{"compound": "Bi2 Ca1 Sn2(0 0 1) surface", "space_group": "Cmcm, No. 63", "system": "4.6 Å thin film", "method": "r²SCAN", "remark": "doubtful: it includes the strain energy of another functional's geometry", "surface energy [J/m2]": 0.3}
{"compound": "Mo1 Nb3 Ru1(0 0 1) surface", "space_group": "Cmcm, No. 63", "system": "9.0 Å thin film", "method": "optPBE-vdW", "remark": "doubtful: it includes the strain energy of another functional's geometry", "surface energy [J/m2]": 2.6}
{"compound": "As1 Ge1 Nb1(1 0 0) surface", "space_group": "P4/nmm, No. 129", "system": "7.1 Å thin film", "method": "r2SCAN+D3(BJ)", "surface energy [J/m2]": 2.0}
{"compound": "Ge1 O2(1 0 0) surface", "space_group": "Pnma, No. 62", "system": "9.7 Å thin film", "method": "LDA", "remark": "doubtful: it includes the strain energy of another functional's geometry", "surface energy [J/m2]": 1.1}